First-principles data

Compound & Space group & Method & Remark & Result & experiment \\
\hline
Sr2ScAgO6 & Fm-3m & MACE-MPA-0 (machine-learned potential) & - & softest optical mode frequency at q = 0 (negative if unstable) -149.1 cm^-1 & - \\
K2NaUBr6 & Fm-3m & SevenNet-0 (machine-learned potential) & - & softest optical mode frequency at q = 0 (negative if unstable) -34.56 cm^-1 & - \\
MnFe3In4 & P4/mmm & DFT-PBEsol & - & softest optical mode frequency at q = 0 (negative if unstable) 57.20 cm^-1 & - \\
yttrium arsenate & P21/c & DFT-PBEsol & - & softest optical mode frequency at q = 0 (negative if unstable) -61.84 cm^-1; average ε_∞ 4.923; polarization-averaged long-wavelength refractive index 2.219 & - \\
C18H8N4O2 & C2/m & HSE06+D3(BJ) & - & softest optical mode frequency at q = 0 (negative if unstable) 46.87 cm^-1 & - \\
Na2SrCaMg2Si2N6 & C2 & MACE-MPA-0+D3(BJ) (machine-learned potential) & - & softest optical mode frequency at q = 0 (negative if unstable) 72.32 cm^-1 & - \\
TiPt2Se5Te & P3m1 & r2SCAN+rVV10 & - & softest optical mode frequency at q = 0 (negative if unstable) 22.78 cm^-1 & - \\
CaTiGe2O7 & C2 & rigid-ion Morse (force field) & - & softest optical mode frequency at q = 0 (negative if unstable) -53.39 cm^-1 & - \\
Ti2MnIr2CoAl2 & P-4m2 & DFT-r2SCAN & doubtful: the run may have ended in a false, metastable or unconverged electronic or spin state & softest optical mode frequency at q = 0 (negative if unstable) -196.2 cm^-1 & - \\
cubic CaTiO3 & Pm-3m & DFT-PBEsol & - & softest optical mode frequency at q = 0 (negative if unstable) -136.1 cm^-1; average ε_∞ 6.316; polarization-averaged long-wavelength refractive index 2.513; refractive index difference n_e − n_o 0.000 & CaTiO3 (Pnma): electronic permittivity = 6 (300 K); CaTiO3 (perovskite, orthorhombic, Pnma): refractive index = 2.4 (at 589 nm, mean index), size of the birefringence = 0.002 (single crystal, at 589 nm) \\
In3Ga3PAs5 & R3 & MACE-MPA-0 (machine-learned potential) & - & softest optical mode frequency at q = 0 (negative if unstable) 53.85 cm^-1 & - \\
RuCuP & F-43m & DFT-PBEsol & - & softest optical mode frequency at q = 0 (negative if unstable) 220.4 cm^-1 & - \\
C10H10Cl2HgN6O2 & P-1 & rVV10 & - & softest optical mode frequency at q = 0 (negative if unstable) 20.21 cm^-1 & - \\
Zr4Ni7Ge6 & Im-3m & PET-OMat-S (machine-learned potential) & - & softest optical mode frequency at q = 0 (negative if unstable) 50.42 cm^-1 & - \\
WPdSi & Pnma & DFT-PBEsol & - & softest optical mode frequency at q = 0 (negative if unstable) 70.03 cm^-1 & - \\
Cd6S2Se3Te & Cm & DFT (LDA) & - & softest optical mode frequency at q = 0 (negative if unstable) 27.82 cm^-1 & - \\